Calculated properties

As4CuZr2 (P-4m2, #115) by OFR2 → average DOS within approximately ±0.2 eV of the Fermi level 0.233 states/eV per atom
AlCu2 (P-3m1, #164) by HSE06 → E_f -0.22 eV atom⁻¹; vs experimental value: AlCu2 (phase not stated): formation enthalpy = -16.5 kcal/mol, or -0.239 eV/atom (298 K)
ordered Sc0.6Al0.4N (R-3m, #166), (0001)-plane biaxial strain: +3% by evGW0@r²SCAN → calculated minimum direct band gap 3.153 eV
BaPt2P4 (Immm) by PBEsol → Debye characteristic temperature from elastic data 290.7 K
Ag2BaS3SeSn (P1, #1) by HSE06 → volume per atom 26.5 Å³/atom
chalcopyrite MgSiAs2 (I-42d) by r²SCAN → lowest zone-center optical phonon frequency (negative if imaginary) 85.87 cm⁻¹, mean clamped-ion dielectric constant 8.695, direction-averaged n(0) 2.949
Al5P2As3 (R3m) by r²SCAN → harmonic mean of the directional hole effective masses 0.318 m₀
Au3C6LiNa2 (R32, #155) by PBEsol → volume per atom 19.3 Å³/atom